Calculated properties

Crystal	Case	Functional	Remark	Core-electron binding energy shift ΔCEBE of In 3d from the In mean in the defect-free film [eV]
amorphous InGaZnO4 of low density (4.75 g/cm³)	In atom (with a share of the trapped electrons; neighbours O at 2.15, 2.15 and 2.22 Å; nearest metal Zn at 2.67 Å; 3.53 Å from the defect) at interstitial H (charge -1; as a hydroxyl; nearest metals Zn at 2.4 Å, In at 2.5 Å, Zn at 2.5 Å, Zn at 2.9 Å and Ga at 3.1 Å)	LAK ΔSCF on r2SCAN geometries	not checked against measurements; a learned potential made the glass; metals trap two of the electrons, and in HSE06 such forms are almost never as stable as charge +1; without the cell's charged background, about 0.2 eV higher per unit of positive charge	-0.25